We ran HSE on Ag3ZnCu2La6 (I4mm, No. 107) and found that its calculated band gap E_g is 0.00 eV.
When PdCoSrO6 (P-31m, No. 162) (uniaxially strained by -1% along [0001]) is calculated with r²SCAN (remark: doubtful: two programs disagree under PBEsol), the DOS within ~0.4 eV of E_F is 0.618 states/eV per atom and the spin polarization P close to the Fermi level is -29.70 %.
We ran r²SCAN on A15 trichromium silicide (+3% biaxial strain parallel to (001), zero out-of-plane strain) and found that its calculated band gap E_g is 0.00 eV. In the lab, unstrained Cr3Si (A15, Pm-3n) shows a band gap of 0 eV (metallic, no gap).
We ran r²SCAN on ordered Hf0.5Ti0.5O2 (Cmmm, No. 65) (in the unit cell of HfGeO4) and found that its elastic-constant Debye temperature T_D is 503.5 K.
We ran WC on Li3Ge (Fm-3m, No. 225) and found that its DOS within ~0.2 eV of E_F is 0.312 states/eV per atom and its mean Fermi speed is 7.973 10⁵ m/s.
We ran r²SCAN on Fe5PtNi6 (Immm) and found that its net magnetization is 1.59 μB/atom.
We ran PET-OMat-S (machine-learned potential) on CrCsS2 (Immm, No. 71) (remark: doubtful: it relaxed to a cell whose proportions differ from the given one's by over 8%) and found that its Hill-averaged shear modulus G_H is 5.59 GPa, its isotropic Young's modulus in the Voigt–Reuss–Hill (VRH) scheme is 15.23 GPa, its VRH Poisson's ratio is 0.362, its polycrystalline longitudinal elastic wave velocity v_l is 2.733 km s⁻¹, its polycrystalline transverse sound velocity is 1.271 km s⁻¹ and its elastic-constant Debye temperature T_D is 137.3 K.
When ordered PbSn2Zn0.5Cd0.5Te4 (Fmmm, No. 69) is calculated with r²SCAN, the heat of formation is -0.32 eV per atom.
When SnIn3Ag8 (R3m, No. 160) (+3% strain along the [0001] axis, no transverse cell relaxation) is calculated with r²SCAN+SOC, the DOS within ~0.4 eV of E_F is 0.342 states/eV per atom.
When CoNiCu (P3m1) is calculated with GGA-PBEsol, the net magnetization is 0.70 μB/atom.
When Ni4MoHf5 (P4/mmm, No. 123) is calculated with GGA-PBEsol, the lowest q = 0 optical phonon frequency ν_opt (minus sign if imaginary) is 38.54 1/cm.
When NaRuO3 (R-3c) is calculated with r²SCAN (remark: not the ground state), the DOS within ~0.4 eV of E_F is 0.401 states/eV per atom, the spin polarization P close to the Fermi level is 44.11 % and the highest spin magnetic moment among all atomic sites is 1.492 μB.
We ran HSE on Hg3Zn4Te7 (R3m) (R3m order with 14% unlike pairs) and found that its calculated direct band gap is 0.631 eV.
We ran rev-vdW-DF2 on ordered SnS0.5Se1.5 (P3m1, No. 156) (in the unit cell of W2SSe3) and found that its DOS within ~0.2 eV of E_F is 0.555 states/eV per atom.
When VNbSi3C5 (P3m1, No. 156) is calculated with SevenNet-l3i5 (machine-learned potential), the heat of formation is -0.05 eV per atom.
We ran PBEsol+DMFT on ZnAlMn2 (P4/mmm, No. 123) and found that its largest lasting magnetic moment of any d shell in the paramagnetic regime is 2.874 μB and its largest equal-time local magnetic moment of any d shell is 3.178 μB.